Computed values

crystal, symmetry, case, functional, remark, result
Mo(CO)6(a) → Mo(CO)5(a) + CO(a) on oxygen-precovered molybdenum (321) at 10.8 O nm⁻², -, in-plane cell area 1.67 nm², optB88-vdW//rev-vdW-DF2, "the same calculation in rev-vdW-DF2 missed its lab check on clean surfaces' barriers; the layer rearranges into a higher form than its reference, and a lower one may exist; the clean surface was searched harder than the layer; it binds differently on the clean surface", "change in apparent activation energy relative to the clean surface, both measured from the gas phase 4.91 eV"
4H-carborundum, -, "Cl–B defect pair (Cl_C–B_Si), 4H polytype, charge -1, spin 1/2, on the hexagonal site of C and the quasi-cubic site of Si, about C1 symmetry, nucleus: Cl with 2 Si at 2.14 to 2.44 Å and 1 B at 2.31 Å, part of the defect, 2.44 Å from the atom with the most spin", HSE, the isotropic part lacks core polarization; in a test radical the isotropic part was over 25% off the all-electron value, ³⁵Cl isotropic hyperfine coupling constant 43.1 MHz; ³⁵Cl dipolar hyperfine constant T (A∥ = a_iso + 2T) 2.93 MHz
Ca on Ga's site with added H near the interface of Si3N4 on the polar faces of GaN, -, "at a depth of 3.0 Å in GaN, measured from interface 1 between its Ga face (0001) and Si3N4", HSE, one site in one model; its depth differs with its charge; not checked against measurements, "passivation reaction energy E_r (products minus reactants) using H2 molecules as the reference, with the Fermi level halfway between the GaN band edges -1.45 eV"
a-InGaZnO (In:Ga:Zn = 3:1:2), -, interstitial H (charge -1; with two electrons trapped on metals), r²SCAN, "not checked against measurements; a learned potential made the glass; without the cell's charged background, about 0.2 eV higher per unit of positive charge; with the core hole its sign may differ; most sites may ionize in a larger cell; some sites aren't minima in HSE06; some sites include a lasting rearrangement of the glass; most sites are probably less stable than at charge +1", "initial-state O 1s core-electron binding energy shift (ΔCEBE) from the same atoms in the defect-free host, averaged over non-hydroxyl O within 4 Å of the defect, mean of 28 sites sampled -0.03 eV; minimum over 28 defect sites of the mean initial-state O 1s core-level binding-energy shift of non-hydroxyl O atoms within 4 Å of the defect, relative to the same atoms without the defect -0.35 eV; maximum over 28 defect sites of the mean initial-state O 1s core-level binding-energy shift of non-hydroxyl O atoms within 4 Å of the defect, relative to the same atoms without the defect 0.27 eV"
amorphous In-Zn mixed oxide with a molar In-to-Zn ratio of 5:1, -, "O atom (bonded to 4 In; 2.61 Å from the defect) at interstitial H (charge -1; as H on metal; nearest metals In at 1.8 Å, In at 2.2 Å, In at 2.8 Å, In at 3.0 Å and In at 3.3 Å)", HSE06 on r2SCAN geometries, such values missed their lab check; a learned potential made the glass; the structure isn't a minimum in HSE06; usually not the lowest form at this charge, nuclear quadrupole coupling constant C_Q of ¹⁷O 3.31 MHz
one C atom replacing Si in the vicinity of the SiO2/4H-SiC(1-100) interface, -, "0.3 Å into 4H-SiC from interface 2, site bonded to 3 C + 1 O", TASK, one site in one model; shallow levels aren't counted; includes a wider rearrangement of the stack, stable charge state at the VBM of 4H-SiC 2 e; stable charge state at the CBM of 4H-SiC -1 e
amorphous In-Zn mixed oxide with a molar In-to-Zn ratio of 2:1, -, "O atom (neighbours In at 2.15 Å (which has 6 O), In at 2.17 Å (5 O), In at 2.28 Å (6 O), In at 2.37 Å (5 O); 2.5 Å from the defect) at an O vacancy (charge +2; the missing O was bonded to 3 In; nearest metals In at 2.3 Å, In at 2.7 Å, In at 2.8 Å, Zn at 2.9 Å and Zn at 3.0 Å)", HSE06 ΔSCF on r2SCAN geometries, "not checked against measurements; a learned potential made the glass; includes a lasting rearrangement of the glass; without the cell's charged background, about 0.2 eV higher per unit of positive charge", XPS chemical shift ΔE_b of the O 1s level relative to its mean in the defect-free film -0.07 eV
wurtzite GaN, P63mc, "Ag on Ga's site, charge -1, spin 1/2, about C3v symmetry, nucleus: N with 4 Ga at 1.94 to 1.96 Å, 3.04 Å from the atom with the most spin, mean of 3 alike", PBEsol on HSE06 geometries, -, a_iso(¹⁴N) 2.99 MHz; dipolar hyperfine coupling T of ¹⁴N (A∥ = A_iso + 2T) 1.23 MHz; C_Q(¹⁴N) 0.09 MHz; Voronoi atomic spin population ρ 0.023 electrons